Cd3STe2 (P1), As substituting for Te (site 1 of 4), 1 in 8; r²SCAN (remark: doubtful: the k-mesh, or the interpolation on it, may be too coarse); unit-cell edge length a 4.385 Å; b lattice parameter 7.763 Å; c-axis lattice parameter 11.81 Å
trigonal HgS<sub>3</sub>TeZn<sub>3</sub>(11-20) slab (P3m1, No. 156), 8.0 Å thick film; r²SCAN; electron affinity χ 3.96 eV
Ga2S2Se (C2/m); HSE06+D3(BJ) (remark: doubtful); computed energy gap 0.24 eV
orthorhombic Au<sub>2</sub>BiRb<sub>4</sub>Sb (Amm2, No. 38), Cd<sub>Au</sub>, sublattice concentration 1/8; r²SCAN (remark: doubtful); total spin moment m<sub>s</sub> of the cell 0.250 μB; largest local magnetic moment (spin contribution) 0.026 μB
hexagonal Se<sub>2</sub>SnTa(11-20) slab (P-6m2, No. 187), 6.8 Å thick film; r²SCAN; electron work function 4.38 eV
monoclinic Hf<sub>5</sub>S<sub>5</sub>Se<sub>3</sub>Te<sub>2</sub> (Cm, No. 8); rVV10; volume per atom 25.4 A^3/atom
orthorhombic CrGe<sub>2</sub>(001) slab (Pnma, No. 62), 12.3 Å thick film; r²SCAN (remark: doubtful: this method may have relaxed the cell to another structure than the given one); density of states N(E) averaged over approximately E<sub>F</sub> ± 0.2 eV 0.379 states/eV per atom; spin polarization near the Fermi level 18.47 %
rhombohedral AuBa<sub>2</sub>IO<sub>2</sub> (R-3m, No. 166); sX-LDA; computed direct gap E<sub>g</sub>,dir 3.519 eV
Cd3Hg2Se5 (Imm2); PBEsol; volume per atom 28.6 A^3/atom
beta-AuTi<sub>3</sub> (Pm-3n, No. 223), Co<sub>Au</sub>, Co doping level: 25%; r²SCAN; unit-cell edge length a 5.039 Å; ⟨d<sub>NN</sub>⟩ (dopant site, 12-fold coordination) 2.754 Å; per-atom volume change ΔV/V<sub>0</sub> -2.666 %
monoclinic Co<sub>2</sub>Ni<sub>3</sub>Pd<sub>3</sub> (Cm, No. 8), Ag<sub>Pd</sub> (next to 2 Co, 5 Ni and 5 Pd), sublattice concentration 1/9; HSE06; substitution energy 0.73 eV
Co3NiCu4 (P3m1); r²SCAN; density of states N(E) averaged over approximately E<sub>F</sub> ± 0.4 eV 0.690 states/eV per atom; spin polarization near the Fermi level -58.69 %; largest local magnetic moment (spin contribution) 1.950 μB
Co<sub>4</sub>Fe, (0001) surface slab, ≈8-Å-thick layer, film plane {111} in the underlying cubic frame, outermost Co exchanged for Pt; PBEsol+DMFT; long-time d-shell moment in the paramagnet (maximum over sites) 2.223 μB; largest instantaneous d-shell magnetic moment 2.593 μB
rhombohedral Al<sub>2</sub>Mn<sub>2</sub>V<sub>3</sub> (R-3m, No. 166); r²SCAN (remark: doubtful); net spin moment 0.36 μB/atom
rhombohedral InO<sub>3</sub>Sb (R-3, No. 148); MACE-MPA-0+D3(BJ) (machine-learned potential); min. optical phonon freq. at Γ (imag. as negative) 86.86 cm-1
Cd4ZnHgS3Te3 (Cm); HSE06; formation energy from the elements -0.55 eV atom⁻¹
rhombohedral Co<sub>3</sub>CrMg<sub>2</sub>S<sub>8</sub> (R-3m, No. 166), Sn<sub>Co</sub>, sublattice concentration 1/6; PBEsol (remark: not the ground state); total spin moment m<sub>s</sub> of the cell 5 μB; largest local magnetic moment (spin contribution) 2.590 μB
cubic O<sub>2</sub>Sn(001) slab (Fd-3m, No. 227), 11.2 Å thick film; rigid-ion Morse (force field); specific surface energy 1.31 J/m²
TiMoCu (P4/nmm), (100) surface, 6.2 Å film; HSE06; electron work function 3.63 eV
Pb2CdSnTe4 (P4mm); PET-OMAD-S (machine-learned potential) (remark: without LO-TO splitting); highest-frequency Γ mode without LO–TO splitting 114 cm-1
V5Mo4Rh (P4/mmm), (101) surface, 11.9 Å film; HSE06; electron work function 3.56 eV
tetragonal HfNiSi<sub>2</sub>(100) slab (P4/nmm, No. 129), 7.3 Å thick film; HSE06; computed energy gap 0.00 eV
cubic MoV<sub>3</sub> (Fm-3m, No. 225), Nb<sub>Mo</sub>, sublattice concentration 1/8; HSE12; density of states N(E) averaged over approximately E<sub>F</sub> ± 0.4 eV 1.034 states/eV per atom
tetragonal Ge<sub>3</sub>Ru<sub>4</sub>V (I4/mmm, No. 139); PBEsol; elastic constant C<sub>33</sub> 412.1 GPa; elastic constant C<sub>44</sub> 77.12 GPa; largest local magnetic moment (spin contribution) 0.777 μB; isotropic Poisson ratio (VRH) 0.331; aggregate compressional wave velocity V<sub>P</sub> 5.987 km s⁻¹; speed of sound (shear waves, polycrystal) 3.009 km s⁻¹
rhombohedral Cs<sub>5</sub>CuSb<sub>2</sub>(11-20) slab (R-3m, No. 166), 15.9 Å thick film; LDA (remark: doubtful: it includes the strain energy of another functional's geometry); specific surface energy 0.37 J/m²
monoclinic MnO<sub>4</sub>Pd (C2/m, No. 12), free-standing 2D crystal, layer count 2; mTASK (remark: not the ground state); VBM depth below vacuum 7.78 eV
cubic Co<sub>4</sub>CuTa (F-43m, No. 216), Au<sub>Cu</sub>, sublattice concentration 1/4; r²SCAN; unit-cell edge length a 6.649 Å; ⟨d<sub>NN</sub>⟩ (dopant site, 16-fold coordination) 2.816 Å; per-atom volume change ΔV/V<sub>0</sub> 1.502 %
tetragonal Al<sub>2</sub>SiTe(110) slab (I-42d, No. 122), 6.3 Å thick film; LDA (remark: doubtful: it includes the strain energy of another functional's geometry); specific surface energy 0.81 J/m²
monoclinic CuIr (C2/m, No. 12); LDA; density of states N(E) averaged over approximately E<sub>F</sub> ± 0.2 eV 1.082 states/eV per atom
cubic CoU(110) slab (I2<sub>1</sub>3, No. 199), 4.4 Å thick film; PBEsol; electron work function 3.54 eV
orthorhombic CuLa<sub>3</sub> (Pnma, No. 62), Lu<sub>La</sub> (15-fold site), sublattice concentration 1/24; WC; density of states N(E) averaged over approximately E<sub>F</sub> ± 0.4 eV 1.323 states/eV per atom
orthorhombic ZnSnN2 (Pna21), (010) surface, 10.1 Å film; HSE06; VBM depth below vacuum 6.05 eV